Computed values

## CdBe2O3 in Pbcn
r2SCAN results
total magnetic moment per atom: 0.00 Bohr magnetons per atom

## VGaSi2 in C2
r2SCAN results
total magnetic moment per atom: 0.00 Bohr magnetons per atom

## MnP2O7 in Pa-3
r²SCAN+U results
total magnetic moment per atom: 0.30 Bohr magnetons per atom

## (O2)6Al12(F2)F46 in P-1
r²SCAN+rVV10 results
remark: the magnetic order is undecided
total magnetic moment per atom: 0.00 Bohr magnetons per atom

## KAl23O34 in Cm
HSE06 results
total magnetic moment per atom: 0.00 Bohr magnetons per atom

## CoAu2Mo2Te5 in P21/m
r²SCAN+rVV10 results
total magnetic moment per atom: 0.10 Bohr magnetons per atom

## SrSnO in P-1
r2SCAN results
remark: the magnetic order is undecided
total magnetic moment per atom: 0.00 Bohr magnetons per atom

## orthorhombic BiFeO3
r²SCAN+U results
total magnetic moment per atom: 0.00 Bohr magnetons per atom
measured: BiFeO3 (perovskite): saturation moment per atom 0.01 μB (in a saturating field, 5 K, weak ferromagnetism of canted antiferromagnet, epitaxial film, SQUID magnetometry)

## Fe2BiO in I41/amd
r2SCAN results
total magnetic moment per atom: 0.00 Bohr magnetons per atom

## NaLiGaGe in P-3m1
r2SCAN results
total magnetic moment per atom: 0.00 Bohr magnetons per atom

## HfTi3O5 in C2/m
r²SCAN+U results
total magnetic moment per atom: 0.00 Bohr magnetons per atom

## CoB in P-6m2
r2SCAN results
total magnetic moment per atom: 0.00 Bohr magnetons per atom

## Ni2Cu3 in P-3m1
r2SCAN results
remark: the magnetic order is undecided
total magnetic moment per atom: 0.00 Bohr magnetons per atom

## Hg2Te in Cmcm
r²SCAN+rVV10 results
total magnetic moment per atom: 0.00 Bohr magnetons per atom

## GaGe2As in Pmn21
r2SCAN results
total magnetic moment per atom: 0.00 Bohr magnetons per atom

## LuMnAl2 in Cmcm
r2SCAN results
total magnetic moment per atom: 0.77 Bohr magnetons per atom